Computed values

Task: estimate the optB88-vdW//rev-vdW-DF2 result for CH3C(O)CCCH2 adsorbed on Ru/Si-terminated CsCl-type RuSi(110) (remark: the same calculation in rev-vdW-DF2 missed its lab check).
Answer: formation energy referenced to gas-phase CH4, H2O and H2 5.45 eV

Q: What does r2SCAN give for the (N_i–S_Si) defect complex in Si (charge +1, Cs symmetry, atom: the defect's S, with 3 Si as neighbours)?
A: The on-site force constant along the stiffest axis (all other atoms fixed) is 10.0 eV/Å², the on-site force constant along the intermediate principal axis (all other atoms fixed) is 9.01 eV/Å² and the on-site force constant along the softest direction (all other atoms fixed) is 4.70 eV/Å².

Q: What does r2SCAN give for an In atom (bonded to 5 O; 3.97 Å from the defect) at an O vacancy holding one H (charge -1; as H on metal; the missing O was bonded to 3 In and 1 Ga; nearest metals Ga at 1.6 Å, In at 1.7 Å, In at 2.3 Å, In at 2.5 Å and Ga at 3.7 Å) in amorphous In-Ga-Zn-O (In:Ga:Zn = 3:2:1) (remark: such values missed their lab check, which had only other elements; a learned potential made the glass; it may ionize in a larger cell; metals trap two of the electrons, and in HSE06 such forms are almost never as stable as charge +1)?
A: The ¹¹⁵In C_Q is 213 MHz and the EFG asymmetry parameter η is 0.63.

Task: estimate the ωB97M-V/SMD//B3LYP-D4 result for the aqueous reaction NH2OH + SiF2(OH)(OSiH3) → SiF2(OH)(ONH2) + SiH3(OH) (undissociated molecules at 1 mol/L in pure water, no explicit solvent) (remark: checked against only a few measurements).
Answer: reaction free energy at 25 °C 20.2 kJ mol⁻¹ and electronic reaction energy 22.6 kJ mol⁻¹

Q: What does B3LYP-D4/C-PCM give for the first transition state in the aqueous cleavage of the Si-N bond of SiF3-NHSiH3 (a cluster model of silicon nitride) by water (helped by H2PO4⁻) (3 further explicit waters, etchant at 1 mol/L, associative path; at this point: Si-O forms and 3 H transfers)?
A: The Si–N distance to the leaving group is 1.695 Å, the imaginary frequency (absolute value) is 548 cm-1, the length of the partially formed Si-O bond is 1.922 Å and the ∠(incoming group···central atom–leaving group) is 92 deg.

Q: What does r2SCAN+rVV10 give for MoO2Cl2 adsorbed on a full inhibitor layer of 3-hexyne (bound by hexyne → C6H9* + ½ H2; 3.4 per nm²), less one molecule per cell, on bare Co(0001) surface (supercell area of 1.47 nm²) (remark: not checked against measurements; the reference layer relaxed to a lower form)?
A: The adsorption energy for molecular (undissociated) adsorption, negative if favourable is -2.71 eV.

Task: estimate the PBE0-D3(BJ)//ωB97X-D3(BJ) result for the gas-phase ion-pair formation e⁻ + Te2 → Te⁺ + Te⁻ + e⁻ (parent molecule: ditellurium) (remark: not checked against measurements).
Answer: thermochemical onset at 0 K 9.64 eV

Q: What does r2SCAN with half a core hole give for an O atom (neighbours In at 2.10 Å (which has 6 O), In at 2.12 Å (6 O), In at 2.13 Å (6 O)) in amorphous In-Ga-Zn-O (In:Ga:Zn = 4:2:3) (pristine, quenched model 1, 1 eV broadening, energies calibrated against the measured ZnO peak) (remark: not checked against measurements; a learned potential made the glass)?
A: The O K-edge absorption intensity at the top of peak 1 of 3 (as a cross section) is 1.14 Mb, the O K-edge XAS intensity at the top of peak 2 of 3 (as a cross section) is 1.13 Mb and the O K-edge XANES peak cross-section (peak 3 of 3) is 0.40 Mb.

Task: estimate the r2SCAN+rVV10//rev-vdW-DF2 result for the reaction Ti(CH3)(NH3)Cp2* → Ti(CH3)(NH2)Cp2* + H* on N/Ti-terminated TiN(100) (remark: this method puts whole depositions too far uphill).
Answer: reaction energy for separately adsorbed reactants and products -0.28 eV

Task: estimate the HISS result for regular network O atom close to the interface in model 2 of amorphous SiO2 on amorphous InGaZnO4 (6.4 Å into the amorphous InGaZnO4 from interface 2, total charge +1, reaction: O-H → H on another O, sought towards the channel's middle) (remark: one path at one site in one model; may include a change elsewhere in the stack; the products have a lower arrangement; not checked against measurements).
Answer: backward barrier 0.68 eV and E_FS − E_IS -0.47 eV

Task: estimate the PBEsol on r2SCAN geometries result for P_Si at a single Shockley stacking fault (1SSF) of type (4,2) on (0001) in SiC [P63mc] (6H, Zhdanov sequence towards the Si face, q = +1) (remark: not checked against measurements).
Answer: dopant segregation energy at the site closest to the fault plane, taken from the side of the polar fault with the lower dopant energy, negative values meaning segregation is favored 0.059 eV and minimum segregation energy over sites near the planar fault, for the side of the polar fault on which the defect has the lower energy, negative if bound to the fault 0.017 eV

Q: What does TASK on r2SCAN geometries give for heavily arsenic-doped Si3Ge (P-4m2) with 4.17% silicon-site substitution (1.5×10²¹ cm⁻³) (ordered alloy, periodic array of neutral dopants, site beside 2 Si and 2 Ge, at the undoped r2SCAN lattice, site symmetry mm2, no spin-orbit coupling) (remark: not checked against measurements; another form is close in energy, and other methods may prefer it; the sampled k-points may miss some valleys)?
A: The Fermi level position above the CBM (pristine host, same electron density, compensating jellium) is 0.622 eV.

Q: What does r2SCAN give for a Si dangling bond with two Si back bonds and one O back bond near the Si(001)/HfO2 interface after H addition (0.6 Å deep in Si, interface 2, bottom Si(001)/HfO2 interface) (remark: one site in one model; a lower structure may be missing; the same calculation in HSE06 missed its lab check)?
A: The passivation energy relative to H2 molecules (negative if exothermic) with the Fermi level at Si midgap is -1.27 eV.

Q: What does HSE06-D3//r2SCAN+rVV10 give for AlCl3 adsorbed on α-cristobalite SiO2(101) with 2.4 × 10¹⁴ OSiMe3 and 2.4 × 10¹⁴ OH per cm² (molecularly adsorbed at 0.61 per nm²) (remark: not checked against measurements; distant slab atoms move, so it may depend on the cell's size; one of several forms of this termination)?
A: The E_ad referenced to 0.5 Al2Cl6 is -0.94 eV.

Q: What does r2SCAN ΔSCF on HSE06 geometries give for an O atom (bonded to 1 Zn at 1.93 Å and 3 In at 2.15 to 2.21 Å; 2.5 Å from the defect's centre; 3.1 Å into the amorphous InGaZnO4 from the interface) at an O vacancy with added NH (charge 0; 1.2 Å into the amorphous InGaZnO4 from the interface) in a stack of non-crystalline Al2O3 layer over a non-crystalline InGaZnO4 underlayer (remark: atoms' shifts narrowly missed their lab check; one small model of the interface)?
A: The O 1s core-level shift with respect to the mean binding energy in the interior of a-InGaZnO4 without the defect is -0.36 eV.

Q: What does r2SCAN give for oxygen vacancy in amorphous Ga–Zn–O (Ga:Zn = 2:1) (S4 (168-atom structural model)) (remark: a learned potential made the glass; not checked against measurements)?
A: The E_mean over all locally relaxed O sites − E_min (lowest found), charge state +2 is 1.86 eV and the σ_E over all O sites (q = +2, each only locally relaxed) is 0.83 eV.

Task: estimate the r2SCAN result for bulk InP (F-43m) in which Be substitutes for 6.25% of the In (N_Be = 1.2×10²¹ cm⁻³) (periodic impurities in the neutral charge state, lattice vectors from r2SCAN+rVV10 before doping) (remark: not checked against measurements).
Answer: mean stress-free linear lattice strain -0.993 %, relative change in lattice parameter per unit dopant concentration -8.10 Å³ and calculated energy gap change attributable purely to doping-induced lattice strain 0.174 eV

Task: estimate the LAK ΔSCF on r2SCAN geometries result for an O atom (of a hydroxyl; neighbours Zn at 2.08 Å (which has 5 O), In at 2.29 Å (4 O); H at 0.967 Å; 0.97 Å from the defect) at interstitial H (charge -1; as a hydroxyl; nearest metals Zn at 2.5 Å, In at 2.7 Å, Ga at 2.7 Å, Ga at 2.9 Å and Ga at 3.0 Å) in amorphous In-Ga-Zn-O (In:Ga:Zn = 2:1:2) (remark: a learned potential made the glass; it may ionize in a larger cell; metals trap two of the electrons, and in HSE06 such forms are almost never as stable as charge +1; includes a lasting rearrangement of the glass; without the cell's charged background, about 0.2 eV higher per unit of positive charge).
Answer: O 1s core-level shift (CLS) from the mean O binding energy in the pristine film 0.83 eV

Q: What does r2SCAN+rVV10//PBE0-D3(BJ) give for the gas-phase reaction Al(N(CH3)2)2(dmap) → Al(CH3NCH2CH(CH3)O)(N(CH3)2)2 + CH3 (dmap: 1-dimethylamino-2-propoxide) (remark: not checked against measurements)?
A: The reaction enthalpy Δ_rH at T = 298 K is 255.2 kJ mol⁻¹.

Q: What does r2SCAN+rVV10 give for a slab model of the monoclinic HfO2 (011) surface (P21/c, free-standing, 8 cation layers) (with 1 × (2 N in place of 3 O) per side per cell, in-plane cell area 37 Å²) (remark: not checked against measurements)?
A: The surface stress along the 5.09 Å cell edge (tensile positive) is -1.87 N/m, the surface stress ⊥ 5.09 Å cell edge (+ tensile, − compressive) is 3.57 N/m and the magnitude of the surface stress f_xy (x along the 5.09 Å cell edge) is 1.41 N/m.

Q: What does optB88-vdW//rev-vdW-DF2 give for the dissociation of adsorbed CH2 into adsorbed CH and H on Mo(111) (remark: not checked against measurements)?
A: The reaction energy for separately adsorbed reactants and products is -0.43 eV.

Q: What does r2SCAN give for MoSi2 [I4/mmm] (C11b phase, (001) equibiaxial tensile strain, relaxed along the plane normal)?
A: The E_strain at 0.8% biaxial strain is 2.6 meV per atom, the E_strain at 2% biaxial strain is 15.9 meV per atom, the E_strain at 4% biaxial strain is 60.6 meV per atom, the E_strain at 6% biaxial strain is 129.6 meV per atom, the E_strain at 8% biaxial strain is 218.7 meV per atom and the E_strain at 10% biaxial strain is 323.6 meV per atom.

Task: estimate the RPBE result for interstitial C at the coincidence interface of Si-terminated CoSi2(111) with bcc Ta(110) (area per solute 1.22 nm², surface cell ratio 5:8, relative rotation 24.7°, residual Ta strain 0.5% / -1.5%) (remark: the same calculation in r2SCAN missed its lab check; an idealized interface, with no sites tried inside the Ta; the conductor would break within itself first).
Answer: Rice-Wang change in work of separation per solute atom, solute on the CoSi2 fracture surface (negative if embrittling) 2.13 eV

Task: estimate the HSE06 result for o-ZrO2:Ce (Pca2₁, 12.5% of cations) with the dopants filling successive neighbouring cation planes stacked along [010] (Zr28Ce4O64 supercell, zero stress) (remark: not checked against measurements).
Answer: mean high-frequency relative permittivity 4.80